Computed values

| Formula | Symmetry | Case | Functional | Result |
|---|---|---|---|---|
| InAl2N3 | #156 | under uniaxial strain of -3% in the [0001] direction | MACE-MPA-0 (machine-learned potential) | energy relative to the unstrained cell 11.59 meV/atom; uniaxial stress, positive in tension -10.07 GPa |
| GeSn6C | P3m1 | -1.2% biaxial strain in the (0001) plane | PET-MAD-S 1.6 (machine-learned potential) | energy relative to the unstrained cell 2.028 meV/atom; mean in-plane stress, positive in tension -0.954 GPa |
| MgCdSe2 | P-4m2 | -0.75% biaxial strain in the (100) plane | PET-OMat-S (machine-learned potential) | energy relative to the unstrained cell 0.724 meV/atom; mean in-plane stress, positive in tension -0.542 GPa |
| SrLaAuSTe2 | #63 | biaxially strained by -1.6% in the (001) plane | DFT-PBEsol | energy relative to the unstrained cell 4.512 meV/atom; mean in-plane stress, positive in tension -1.660 GPa |